Computed values

We ran r²SCAN+rVV10 on In₂SrAsP [P2₁/m] and found that its theoretical band gap is 0.60 eV.
We ran HSE06+D3 on NaGeN [R3m] and found that its theoretical band gap is 2.82 eV.
When SnHgF₆ [P-1] is calculated with DD-r²SCANH with spin-orbit coupling, the theoretical band gap is 6.49 eV.
When PtPd₂P₄S₂ [P2₁/c] is calculated with HSE06, the theoretical band gap is 1.65 eV.
We ran r²SCAN on ordered NiGa₀.₇₅Al₀.₂₅ [Im-3m] and found that its theoretical band gap is 0.00 eV.
When ZnAlP2N5 [Cm] is calculated with HSE06, the theoretical band gap is 4.01 eV.
When ordered Ge₀.₅Si₀.₅C [P3m1] is calculated with DD-r²SCANH with spin-orbit coupling, the theoretical band gap is 3.41 eV.
We ran HSE06 on W₂Sr₃O₉ [C2/c] and found that its theoretical band gap is 4.32 eV.
We ran HSEsol on SrCN2 [Pnnm] and found that its theoretical band gap is 5.16 eV.
When RuVLiSi [F-43m] is calculated with HSE06, the theoretical band gap is 0.98 eV.
When Pb2AlTaO6 [Fm-3m] is calculated with HSE06, the theoretical band gap is 3.76 eV.
When Nb₄MgLi₂O₈ [P2/m] is calculated with DD-r²SCANH with spin-orbit coupling, the theoretical band gap is 2.43 eV.